Computed values

GaInS3 [No. 161] (+0.8% biaxial strain in the (0001) plane) was studied in DFT (PBE), where its lattice constant a equals 6.497 Å, its lattice constant c equals 17.23 Å, its density equals 4.441 g/cm³, its mean distance to the nearest neighbour equals 2.444 Å, its shortest distance from S to its first shell of neighbours equals 2.407 Å and its longest distance from S to its first shell of neighbours equals 2.705 Å.
Within DFT (PBE), Al9Fe2K [No. 191] is found to have a lattice constant a of 8.045 Å and a lattice constant c of 3.893 Å.
Zn8Se7Te [No. 160] (-1.5% uniaxial strain along [0001]) was studied in DFT (PBEsol), where its lattice constant a equals 4.042 Å, its lattice constant c equals 77.69 Å, its density equals 5.454 g/cm³, its mean distance to the nearest neighbour equals 2.436 Å, its shortest distance from Se to its first shell of neighbours equals 2.412 Å and its longest distance from Se to its first shell of neighbours equals 2.455 Å.
Within r2SCAN meta-GGA, PtCoW2 [No. 25] (at 2 GPa) is found to have a lattice constant a of 2.694 Å, a lattice constant b of 4.363 Å, a lattice constant c of 4.805 Å, a density of 18.28 g/cm³, a mean distance to the nearest neighbour of 2.678 Å and a shortest distance from Co to its first shell of neighbours of 2.665 Å.